First-principles data

(0001)-oriented GaN with NH2 (θ = 0.75) and NH3 (θ = 0.25) preadsorbed on separate top Ga atoms, plus HCl adsorbed at an areal density of 5.7 × 10¹⁴ cm⁻², 1.05 nm² cell / rev-vdW-DF2//r2SCAN+rVV10 (remark: a rebuilt layer, which a real surface needn't reach; the polar slab has an unscreened field) / change in vacuum level on surface modification, aligned to the potential in the slab interior 1.21 eV
initially bare m-HfO2(-111) after adsorption of 5.3 HBr/nm², 1.31 nm² cell / RPBE//r2SCAN+rVV10 (remark: a rebuilt layer, which a real surface needn't reach) / change in vacuum level on surface modification, aligned to the potential in the slab interior 0.93 eV